First-principles data

According to r2SCAN, Ca2Ni4IrSb3 (P-4m2) has a volume of 18.5 Å³/atom.
At the r²SCAN shifted to the HSE06 gap level, Ag3Sc(PO4)2 (C2/m) shows a direct absorption edge (α = 1 μm⁻¹) of 4.05 eV, a calculated offset of the absorption onset above the band gap of 0.73 eV, a direct absorption edge (α = 10 μm⁻¹) of 5.25 eV, an α at 589 nm (direct transitions only) of 0.00 per μm and an ideal solar cell efficiency for a 0.5 μm thick absorber with direct absorption only of 0.3 %.
According to r²SCAN+U, CaCoSnO4 (Imma) has an E(VB) − E(VB−1) in the spin channel of the valence-band maximum of 0.00 eV.
At the r2SCAN level, Pt6Ga8Al (R-3) shows a platinum 5d occupation number per atom of 9.0, a barycentre of the filled part of the Pt 5d band referenced to the Fermi energy of -4.21 eV, a gallium 4s occupation number per atom of 1.1, a barycentre of the filled part of the Ga 4s band referenced to the Fermi energy of -7.46 eV, a gallium 4p occupation number per atom of 2.1 and a barycentre of the filled part of the Ga 4p band referenced to the Fermi energy of -4.48 eV.